Simulation summary

At the r2SCAN level, N on Si's site near the interface of SiO2 on Si(001) (2.8 Å into the Si from interface 1) (remark: one site in one model; one charge is only metastable; includes a wider rearrangement of the stack; the same calculation in HSE06 missed its lab check) shows an E(+1/0) − EV, with EV of Si of -0.10 eV. According to r2SCAN, H_i close to the Si(001)–Si3N4 boundary (0.5 Å into the Si from interface 1, bonded to 1 N at charge +1, bonded to 2 Si at charge -1) (remark: one site in one model; one charge is only metastable; the H stays a proton, with its electrons on the stack's own atoms; the same calculation in HSE06 missed its lab check) has an E(+1/0) − EV, with EV of Si of 1.33 eV. According to r2SCAN, the O interstitial near the interfaces of a HfO2/SiO2/Si(001) gate stack (0.6 Å into the Si from interface 1, the upper (001) face of Si against SiO2, bonded to 2 Si at charge 0, bonded to 2 Si at charge -2) (remark: one site in one model; one charge is only metastable; not converged with the cell's size; the same calculation in HSE06 missed its lab check) has an E(0/-1) − EV, with EV of Si of 3.98 eV and an E(0/-2) − EV, with EV of Si of 2.28 eV. According to HSE06, the H interstitial near the interfaces of a Hf0.5Zr0.5O2/SiO2/Si(001) gate stack (1.0 Å into the Si from interface 1, the upper (001) face of Si against SiO2, bonded to 2 Si at charge +1, bonded to 1 Si at charge -1) (remark: one site in one model; a metastable level; a lower state of another sort isn't counted; not converged with the cell's size; its depth differs with its charge; this method missed its lab check) has an E(0/-1) − EV, with EV of Si of 0.39 eV, an E_CBM(Si) − ε(0/-1) of 0.74 eV, a 0/-1 trap level above the valence band edge of amorphous SiO2 of 4.36 eV, a conduction band minimum of amorphous SiO2 minus the (0/-1) charge transition level of 3.12 eV, a 0/-1 trap level above the valence band edge of amorphous Hf0.5Zr0.5O2 of 3.49 eV and a conduction band minimum of amorphous Hf0.5Zr0.5O2 minus the (0/-1) charge transition level of 1.81 eV. According to TASK, a Si dangling bond (backed by three Si, a model of the Pb1 centre) with P in place of the Si near the interface of Si4O5N2 on Si(001) (1.1 Å into the Si from interface 2) (remark: one site in one model; one charge is only metastable; the same calculation in HSE06 missed its lab check) has an E(+2/+1) − EV, with EV of Si of -0.69 eV, an E(+2/0) − EV, with EV of Si of -1.15 eV and an E(+1/0) − EV, with EV of Si of -1.60 eV. According to r2SCAN, a missing Si atom close to the HfO2/Si(001) heterointerface (0.3 Å into the Si from interface 1, the upper (001) face of Si against HfO2, at a site bonded to 2 O + 2 Si) (remark: one site in one model; one charge is only metastable; includes a wider rearrangement of the stack; not converged with the cell's size; the same calculation in HSE06 missed its lab check) has an E(0/-1) − EV, with EV of Si of 1.08 eV, an E(0/-2) − EV, with EV of Si of 0.83 eV and an E(-2/-3) − EV, with EV of Si of 1.21 eV.